NaCaGeBr5 [C2/c] by r²SCAN+rVV10 → electron effective mass for density of states calculations 2.5 m_e, N_c at 300 K 9.8e+19 per cm³, energy separation between the two lowest conduction bands 0.05 eV, effective mass of holes 1.2 m_e, hole DOS effective mass 4.5 m_e, effective density of states in the valence band at 300 K 2.4e+20 per cm³
NHS2O4F2 [P2_1] by r²SCAN+rVV10 → electron effective mass for density of states calculations 0.70 m_e, N_c at 300 K 1.5e+19 per cm³, energy separation between the two lowest conduction bands 0.96 eV, effective mass of holes 17 m_e, hole DOS effective mass 13 m_e, effective density of states in the valence band at 300 K 1.2e+21 per cm³
C12H14AgF6N6P [C2/c] by r²SCAN+rVV10 → electron effective mass for density of states calculations 9.0 m_e, N_c at 300 K 6.7e+20 per cm³, energy separation between the two lowest conduction bands 0.00 eV, effective mass of holes 5.3 m_e, hole DOS effective mass 6.8 m_e, effective density of states in the valence band at 300 K 4.5e+20 per cm³
RbNaPuF6 [P-31c] by r2SCAN meta-GGA → electron effective mass for density of states calculations 25 m_e, N_c at 300 K 3.1e+21 per cm³, spacing of the two lowest conduction bands in the spin channel of the CBM 0.00 eV, energy distance to the bottom of the conduction band of opposite spin 0.95 eV, hole DOS effective mass 23 m_e, effective density of states in the valence band at 300 K 2.8e+21 per cm³
K2NdTbSe4 [P2/m] by r²SCAN+rVV10 → electron effective mass for density of states calculations 0.99 m_e, N_c at 300 K 2.5e+19 per cm³, energy separation between the two lowest conduction bands 0.03 eV, effective mass of holes 0.73 m_e, hole DOS effective mass 1.4 m_e, effective density of states in the valence band at 300 K 4e+19 per cm³
CsLuCr2O8 [P-3m1] by r2SCAN meta-GGA → electron effective mass for density of states calculations 3.1 m_e, N_c at 300 K 1.3e+20 per cm³, energy separation between the two lowest conduction bands 0.00 eV, effective mass of holes 5.9 m_e, hole DOS effective mass 7.3 m_e, effective density of states in the valence band at 300 K 4.9e+20 per cm³
NaLiZnP2O7 [C222_1] by r2SCAN meta-GGA → electron effective mass for density of states calculations 0.51 m_e, N_c at 300 K 9.1e+18 per cm³, energy separation between the two lowest conduction bands 2.60 eV, effective mass of holes 5.8 m_e, hole DOS effective mass 7.1 m_e, effective density of states in the valence band at 300 K 4.7e+20 per cm³
NaEuTi2O6 [Pmn2_1] by r2SCAN meta-GGA → electron effective mass for density of states calculations 9.1 m_e, N_c at 300 K 6.9e+20 per cm³, spacing of the two lowest conduction bands in the spin channel of the CBM 0.00 eV, energy distance to the bottom of the conduction band of opposite spin 2.11 eV, effective mass of holes 7.1 m_e, hole DOS effective mass 5.0 m_e
LaUO2Cl2 [P4mm] by r²SCAN+U → electron effective mass for density of states calculations 1.4 m_e, N_c at 300 K 4.2e+19 per cm³, spacing of the two lowest conduction bands in the spin channel of the CBM 0.68 eV, effective mass of holes 13 m_e, hole DOS effective mass 12 m_e, effective density of states in the valence band at 300 K 1.1e+21 per cm³
Fr2Pt3Te4 [Fmmm] by r²SCAN+rVV10 → electron effective mass for density of states calculations 1.4 m_e, N_c at 300 K 4.2e+19 per cm³, energy separation between the two lowest conduction bands 0.46 eV, effective mass of holes 0.93 m_e, hole DOS effective mass 2.0 m_e, effective density of states in the valence band at 300 K 7.3e+19 per cm³
Ra2OIF [C2/m] by r²SCAN+rVV10 → electron effective mass for density of states calculations 0.35 m_e, N_c at 300 K 5.2e+18 per cm³, energy separation between the two lowest conduction bands 1.25 eV, effective mass of holes 5.3 m_e, hole DOS effective mass 11 m_e, effective density of states in the valence band at 300 K 9.1e+20 per cm³
BiIn2GaS6 [C2/c] by r²SCAN+rVV10 → electron effective mass for density of states calculations 0.86 m_e, N_c at 300 K 2e+19 per cm³, energy separation between the two lowest conduction bands 0.48 eV, effective mass of holes 1.4 m_e, hole DOS effective mass 2.3 m_e, effective density of states in the valence band at 300 K 8.8e+19 per cm³
RbK2Bi [Fm-3m] by r²SCAN+rVV10 → electron effective mass for density of states calculations 0.11 m_e, N_c at 300 K 9.6e+17 per cm³, energy separation between the two lowest conduction bands 2.02 eV, effective mass of holes 2.4 m_e, hole DOS effective mass 7.2 m_e, effective density of states in the valence band at 300 K 4.8e+20 per cm³
AuInSe2 [I-42m] by r²SCAN+rVV10 → electron effective mass for density of states calculations 0.40 m_e, N_c at 300 K 6.3e+18 per cm³, energy separation between the two lowest conduction bands 1.10 eV, effective mass of holes 1.3 m_e, hole DOS effective mass 3.8 m_e, effective density of states in the valence band at 300 K 1.9e+20 per cm³
BaMg2FeH8 [P-3m1] by r2SCAN meta-GGA → electron effective mass for density of states calculations 1.7 m_e, N_c at 300 K 5.5e+19 per cm³, energy separation between the two lowest conduction bands 1.32 eV, effective mass of holes 6.0 m_e, hole DOS effective mass 14 m_e, effective density of states in the valence band at 300 K 1.3e+21 per cm³
ZnMn2GeO6 [R3] by r²SCAN+U → electron effective mass for density of states calculations 4.0 m_e, N_c at 300 K 2e+20 per cm³, spacing of the two lowest conduction bands in the spin channel of the CBM 0.26 eV, energy distance to the bottom of the conduction band of opposite spin 1.03 eV, effective mass of holes 1.6 m_e, hole DOS effective mass 3.1 m_e
Cs2KSmCl6 [Fm-3m] by r²SCAN+rVV10 → electron effective mass for density of states calculations 3.8 m_e, N_c at 300 K 1.9e+20 per cm³, energy separation between the two lowest conduction bands 0.00 eV, effective mass of holes 3.1 m_e, hole DOS effective mass 11 m_e, effective density of states in the valence band at 300 K 8.8e+20 per cm³
Na2CdFeCl6 [P1] by r²SCAN+U → electron effective mass for density of states calculations 2.7 m_e, N_c at 300 K 1.1e+20 per cm³, spacing of the two lowest conduction bands in the spin channel of the CBM 0.13 eV, effective mass of holes 40 m_e, hole DOS effective mass 14 m_e, effective density of states in the valence band at 300 K 1.4e+21 per cm³
H2BOF3·H2O [P2_1/c] by r²SCAN+rVV10 → electron effective mass for density of states calculations 0.58 m_e, N_c at 300 K 1.1e+19 per cm³, energy separation between the two lowest conduction bands 1.91 eV, effective mass of holes 9.0 m_e, hole DOS effective mass 13 m_e, effective density of states in the valence band at 300 K 1.1e+21 per cm³
Co3(PO4)4 [P2_1/c] by r²SCAN+U → electron effective mass for density of states calculations 11 m_e, N_c at 300 K 8.7e+20 per cm³, spacing of the two lowest conduction bands in the spin channel of the CBM 0.00 eV, effective mass of holes 11 m_e, hole DOS effective mass 6.1 m_e, effective density of states in the valence band at 300 K 3.8e+20 per cm³
TlBi2O4Br [P4/mmm] by r2SCAN meta-GGA → electron effective mass for density of states calculations 0.32 m_e, N_c at 300 K 4.5e+18 per cm³, energy separation between the two lowest conduction bands 0.53 eV, effective mass of holes 1.1 m_e, hole DOS effective mass 1.9 m_e, effective density of states in the valence band at 300 K 6.6e+19 per cm³
Na2BaNb2O7 [Imm2] by r2SCAN meta-GGA → electron effective mass for density of states calculations 2.6 m_e, N_c at 300 K 1e+20 per cm³, energy separation between the two lowest conduction bands 0.03 eV, effective mass of holes 3.1 m_e, hole DOS effective mass 7.8 m_e, effective density of states in the valence band at 300 K 5.5e+20 per cm³
Cs3DyY2S6 [C2/m] by r²SCAN+rVV10 → electron effective mass for density of states calculations 1.2 m_e, N_c at 300 K 3.2e+19 per cm³, energy separation between the two lowest conduction bands 0.57 eV, effective mass of holes 1.0 m_e, hole DOS effective mass 1.9 m_e, effective density of states in the valence band at 300 K 6.8e+19 per cm³
azurite (Cu3(CO3)2(OH)2) by r2SCAN meta-GGA → electron effective mass for density of states calculations 7.5 m_e, N_c at 300 K 5.2e+20 per cm³, spacing of the two lowest conduction bands in the spin channel of the CBM 0.00 eV, energy distance to the bottom of the conduction band of opposite spin 0.15 eV, effective mass of holes 9.7 m_e, hole DOS effective mass 10 m_e
Cs3InO3 [C2/m] by r²SCAN+rVV10 → electron effective mass for density of states calculations 0.43 m_e, N_c at 300 K 7.2e+18 per cm³, energy separation between the two lowest conduction bands 1.61 eV, effective mass of holes 6.2 m_e, hole DOS effective mass 7.1 m_e, effective density of states in the valence band at 300 K 4.7e+20 per cm³
Hf3Pt4Bi4 [I-42m] by r2SCAN meta-GGA → electron effective mass for density of states calculations 0.29 m_e, N_c at 300 K 4e+18 per cm³, energy separation between the two lowest conduction bands 0.68 eV, effective mass of holes 0.43 m_e, hole DOS effective mass 1.5 m_e, effective density of states in the valence band at 300 K 4.6e+19 per cm³
In2SnI2Cl2 [Immm] by r²SCAN+rVV10 → electron effective mass for density of states calculations 1.2 m_e, N_c at 300 K 3.3e+19 per cm³, energy separation between the two lowest conduction bands 1.26 eV, effective mass of holes 0.62 m_e, hole DOS effective mass 1.2 m_e, effective density of states in the valence band at 300 K 3.2e+19 per cm³
Ce2HfSe5 [Pnma] by r2SCAN meta-GGA → electron effective mass for density of states calculations 0.66 m_e, N_c at 300 K 1.3e+19 per cm³, spacing of the two lowest conduction bands in the spin channel of the CBM 0.12 eV, energy distance to the bottom of the conduction band of opposite spin 0.27 eV, effective mass of holes 13 m_e, hole DOS effective mass 5.4 m_e
In6ReO12 [R-3] by r2SCAN meta-GGA → electron effective mass for density of states calculations 7.8 m_e, N_c at 300 K 5.5e+20 per cm³, spacing of the two lowest conduction bands in the spin channel of the CBM 0.00 eV, effective mass of holes 13 m_e, hole DOS effective mass 9.7 m_e, effective density of states in the valence band at 300 K 7.6e+20 per cm³
LaYSe3 [Pmmn] by r²SCAN+rVV10 → electron effective mass for density of states calculations 0.44 m_e, N_c at 300 K 7.3e+18 per cm³, energy separation between the two lowest conduction bands 0.74 eV, effective mass of holes 0.55 m_e, hole DOS effective mass 2.2 m_e, effective density of states in the valence band at 300 K 8.2e+19 per cm³
Mo3SeBr7 [P3m1] by r²SCAN+U+rVV10 → electron effective mass for density of states calculations 2.6 m_e, N_c at 300 K 1e+20 per cm³, spacing of the two lowest conduction bands in the spin channel of the CBM 0.05 eV, energy distance to the bottom of the conduction band of opposite spin 0.31 eV, effective mass of holes 5.4 m_e, hole DOS effective mass 5.7 m_e
C40H34N4 [P-1] by r²SCAN+rVV10 → electron effective mass for density of states calculations 5.4 m_e, N_c at 300 K 3.1e+20 per cm³, energy separation between the two lowest conduction bands 0.14 eV, effective mass of holes 2.2 m_e, hole DOS effective mass 3.4 m_e, effective density of states in the valence band at 300 K 1.5e+20 per cm³